First-principles data

beta-Si3N4, Zr interstitial migration, path: the lowest for long-range travel along one line, charge +2
functional: r2SCAN
remark: the supercell may bias an open shell's anisotropy; not checked against measurements
strain derivative of the migration barrier for biaxial strain in the (001) plane (tensile positive): -46 meV/%
(∂Em/∂ε)_min over orientations, uniaxial stress along [100], tension positive: -69 meV/%
max. dE_m/dε over orientations (uniaxial stress ∥ [100], tensile ε > 0): 26 meV/%

rutile GeO2 (space group No. 136), Sn on the Ge site (Sn_Ge), neutral, defect concentration 1 × 10²⁰ cm⁻³
functional: r2SCAN + T-matrix and Boltzmann transport
remark: this method missed its lab check
mean phonon-defect scattering rate τ⁻¹ at 1.5 THz from the mass perturbation VM alone: 0.070 ns⁻¹
mean phonon-defect scattering rate τ⁻¹ at 2 THz from the mass perturbation VM alone: 0.24 ns⁻¹
mean phonon-defect scattering rate τ⁻¹ at 3 THz from the mass perturbation VM alone: 1.9 ns⁻¹
mean phonon-defect scattering rate τ⁻¹ at 4 THz from the mass perturbation VM alone: 15 ns⁻¹
mean phonon-defect scattering rate τ⁻¹ at 6 THz from the mass perturbation VM alone: 26 ns⁻¹
mean phonon-defect scattering rate τ⁻¹ at 8 THz from the mass perturbation VM alone: 16 ns⁻¹